We ran SG4 on monoclinic LaYTa2O8 [C2] and found that its computed bandgap energy is 3.94 eV. We ran DFT-HSE06 on BaPdIn [P-6m2] and found that its computed bandgap energy is 0.00 eV. When tetragonal Nb2Al3 [P4/m] (lattice fixed to that of Zr2Al3) is calculated with DFT-HSE06, the computed bandgap energy is 0.00 eV. We ran PBEsol+DMFT on tetragonal YRhAl5 [P4/mmm] and found that its computed bandgap energy is 0.00 eV.